Task: estimate the DFT (r2SCAN) result for LaPd₂Ga₃ (P6/mmm, No. 191).
Answer: heat of formation -0.80 eV per atom

Task: estimate the DFT (r2SCAN) result for Tl2Mn2O7 (Fd-3m).
Answer: heat of formation -1.48 eV per atom